Computed values

Within r2SCAN, CaPtV₂O₈ in P-3m1 is found to have an average electron effective mass of 2.70 mₑ.